When monoclinic HfZrTiNi3PdAs4 in #6 is calculated with r2SCAN+SOC (remark: The undoped crystal's own electrons and holes change the coefficient by 10 μV/K or more up to 10²⁰ per cm³ at 300 K, up to 10²¹ at 600 K and up to 10²¹ at 900 K, and the second set's often at heavier doping and lower temperature too. Those values, of which some even have their sign reversed, hang on the overlap, and on giving electrons and holes the same relaxation time. r2SCAN can close a real gap. HSE06 gives these bands no gap), the undoped Seebeck coefficient at 300 K is -6 uV/K, the undoped Seebeck coefficient at 600 K is -11 uV/K and the undoped Seebeck coefficient at 900 K is -13 uV/K.